Calculated properties

[r2SCAN+rVV10] W4SSe7 (Pm): calculated largest energy gap near the Fermi level = 1.065 eV, calculated E_LUMO − E_HOMO = 1.065 eV
[DFT (LDA)] InAlAsSb (P2221), (110) surface, 13.1 Å film (remark: doubtful: it includes the strain energy of another functional's geometry): E_surf = 0.6 J/m^2
[PW91] NaCuO (I4/mmm), Ni at the Cu position, 1 in every 12 substituted: calculated largest energy gap near the Fermi level = 0.659 eV, calculated E_LUMO − E_HOMO = 0.189 eV
[DFT-PBEsol] TiGeO4 (Imm2), (100) surface, 5.6 Å film: mean nearest-neighbor separation = 1.761 angstrom, geometric slab thickness excluding atomic radii = 4.929 angstrom, minimum interatomic distance = 1.738 angstrom